DFT results

| Compound | Case | Method | Remark | Result |
|---|---|---|---|---|
| F_i defect in amorphous In-Zn oxide, cation ratio In:Zn = 1:1 | charge -1, as a fluoride ion, with F bonded to Zn at 2.04 Å, Zn at 2.09 Å, In at 2.16 Å | r2SCAN meta-GGA | a learned potential made the glass | highest harmonic wavenumber of the defect's atoms, with the host held 449 cm-1; Bader charge of that F -0.81 e |
| interstitial Cl in amorphous InGaZnO4 of low density (4.75 g/cm³) | charge -1, as a chloride ion, with Cl bonded to In at 2.47 Å, Zn at 2.80 Å | r2SCAN meta-GGA | a learned potential made the glass | highest harmonic wavenumber of the defect's atoms, with the host held 229 cm-1; Bader charge of that Cl -0.66 e |
| chlorine substituting for oxygen in amorphous indium gallium oxide with In:Ga = 1:1 | charge +1, as a chloride ion, with Cl bonded to Ga at 2.48 Å, In at 2.50 Å, Ga at 2.52 Å, In at 2.84 Å | r2SCAN meta-GGA | a learned potential made the glass | highest harmonic wavenumber of the defect's atoms, with the host held 301 cm-1; Bader charge of that Cl -0.65 e |
| amorphous In₂O₃ with one O atom replaced by F | charge -1, as a fluoride ion, with two electrons trapped near it, with F bonded to In at 2.22 Å, In at 2.28 Å, In at 2.30 Å | r2SCAN meta-GGA | a learned potential made the glass; in a larger cell the conduction band may take its electrons; the ion has left its site, so it's more like an interstitial near a neutral vacancy | highest harmonic wavenumber of the defect's atoms, with the host held 346 cm-1; Bader charge of that F -0.81 e |
| F on O's site in amorphous In-Ga oxide (In:Ga = 1:5) | charge -1, as a fluoride ion, with two electrons trapped near it, with F bonded to Ga at 1.94 Å | r2SCAN meta-GGA | a learned potential made the glass; in a larger cell the conduction band may take its electrons | highest harmonic wavenumber of the defect's atoms, with the host held 362 cm-1; Bader charge of that F -0.82 e |
| one added water molecule (whole or as two hydroxyls) in amorphous In-Zn oxide (In:Zn = 1:2) | charge 0, as two hydroxyls, with O bonded to Zn at 2.07 Å, Zn at 2.09 Å, In at 2.19 Å, and O bonded to Zn at 2.17 Å, In at 2.20 Å, Zn at 2.21 Å | r2SCAN meta-GGA | a learned potential made the glass | highest harmonic wavenumber of the defect's atoms, with the host held 3312 cm-1; mean Bader charge of that O -1.30 e |
| interstitial chlorine in amorphous indium gallium zinc oxide (In:Ga:Zn = 3:1:1) | charge -1, as a chloride ion, with Cl bonded to In at 2.66 Å, In at 2.77 Å | r2SCAN meta-GGA | a learned potential made the glass | highest harmonic wavenumber of the defect's atoms, with the host held 210 cm-1; Bader charge of that Cl -0.69 e |
| interstitial Cl in amorphous In-Ga-Zn oxide (In:Ga:Zn = 2:1:1) | charge -1, as a chloride ion, with Cl bonded to Zn at 2.33 Å, Zn at 2.60 Å | r2SCAN meta-GGA | a learned potential made the glass | highest harmonic wavenumber of the defect's atoms, with the host held 235 cm-1; Bader charge of that Cl -0.67 e |
| F_O in amorphous In-Ga-Zn-O (In:Ga:Zn = 2:3:1) | total charge +1, fluoride configuration, F forming a 1.89 Å bond to Ga and a 2.12 Å bond to In | r2SCAN meta-GGA | a learned potential made the glass | highest harmonic wavenumber of the defect's atoms, with the host held 503 cm-1; Bader charge of that F -0.80 e |
| chlorine substituting for oxygen in amorphous indium zinc oxide with In:Zn = 5:1 | charge +1, as a chloride ion, with Cl bonded to Zn at 2.25 Å, In at 2.53 Å, In at 2.72 Å, Zn at 2.73 Å | r2SCAN meta-GGA | a learned potential made the glass | highest harmonic wavenumber of the defect's atoms, with the host held 298 cm-1; Bader charge of that Cl -0.64 e |
| interstitial F in amorphous In-Ga-Zn oxide (In:Ga:Zn = 1:3:6) | charge -1, as a fluoride ion, with F bonded to Ga at 1.91 Å, Ga at 2.02 Å | r2SCAN meta-GGA | a learned potential made the glass | highest harmonic wavenumber of the defect's atoms, with the host held 474 cm-1; Bader charge of that F -0.81 e |
| one added water molecule (whole or as two hydroxyls) in amorphous In-Ga-Zn oxide (In:Ga:Zn = 5:1:3) | charge 0, as two hydroxyls, with O bonded to Zn at 1.93 Å, In at 2.14 Å, and O bonded to In at 2.18 Å, Zn at 2.22 Å, In at 2.25 Å | r2SCAN meta-GGA | a learned potential made the glass | highest harmonic wavenumber of the defect's atoms, with the host held 3451 cm-1; mean Bader charge of that O -1.27 e |
| N on O's site in amorphous In-Ga-Zn oxide (In:Ga:Zn = 3:2:1) | charge -1, as a nitride ion, with N bonded to Ga at 1.85 Å, In at 2.05 Å, In at 2.08 Å | r2SCAN meta-GGA | a learned potential made the glass | highest harmonic wavenumber of the defect's atoms, with the host held 762 cm-1; Bader charge of that N -1.59 e |
| F_i in a-Ga₂O₃ | charge: -1, species: fluoride, F neighbors: Ga 2.03 Å, Ga 2.06 Å, Ga 2.29 Å | r2SCAN meta-GGA | a learned potential made the glass | highest harmonic wavenumber of the defect's atoms, with the host held 398 cm-1; Bader charge of that F -0.82 e |
| N on O's site in amorphous Ga-Zn oxide (Ga:Zn = 1:2) | charge -1, as a nitride ion, with N bonded to Ga at 1.85 Å, Zn at 1.91 Å, Zn at 1.93 Å, Zn at 1.96 Å | r2SCAN meta-GGA | a learned potential made the glass | highest harmonic wavenumber of the defect's atoms, with the host held 730 cm-1; Bader charge of that N -1.55 e |
| nitrogen substituting for oxygen in amorphous gallium zinc oxide with Ga:Zn = 1:1 | net defect charge -1, nitrogen as nitride, bound to gallium at 1.86 Å and to three zinc atoms at 1.89, 1.90 and 1.94 Å | r2SCAN meta-GGA | a learned potential made the glass | highest harmonic wavenumber of the defect's atoms, with the host held 701 cm-1; Bader charge of that N -1.55 e |